Calculated properties

Task: estimate the LAK result for EuO [Fm-3m] (+0.5% uniaxial strain along [111]) (remark: doubtful).
Answer: density of states within about 0.2 eV of the Fermi level 0.417 states/eV per atom and spin polarisation near the Fermi level 90.16 %

Task: estimate the GGA-PBEsol result for InBAsSb [Pmm2, orthorhombic] (remark: without LO-TO splitting).
Answer: highest zone-center phonon frequency 641 cm-1

Q: What does GGA-PBE give for a two-dimensional structure of SbI₃?
A: The electron affinity is 4.03 eV.

Task: estimate the MACE-MPA-0 (machine-learned potential) result for RuNiAg2 [R3m].
Answer: bulk modulus 132 GPa